Computed values

HISS gives monoclinic Co1 Fe5 Ge1 Mn1 (space group P2/m, #10) a calculated Eg of 0.0 eV.
DFT (PBEsol) predicts that Li2AgF3 (space group P-3m1) has a median ħω of optical transitions of 7.899 eV.
rVV10 predicts that monoclinic C4H4N6S5 (space group P2_1/c, #14) has a V/N of 13 Å³ per atom.
MACE-MPA-0 (machine-learned potential) gives cubic Fe1 Mn7 (space group Fm-3m, #225) a wavenumber of the lowest-lying optical phonon at the Brillouin zone centre (negative if imaginary) of -52.70 cm^-1.